Computed values

At the RPBE level, Mn_6 cluster on the clean TiN(100) surface (lowest-energy isomer identified, without surface reaction) (remark: the same calculation in r2SCAN+rVV10 missed its lab check) shows a binding energy per atom against isolated adatoms (positive if bound) of 1.03 eV, an energy to detach one atom as an isolated adatom of 0.92 eV, a binding energy per atom against free atoms (positive if bound) of 2.05 eV, an energy to split into adsorbed clusters of 4 and 2 atoms of 1.80 eV and an energy to split into adsorbed clusters of 3 and 3 atoms of 2.11 eV.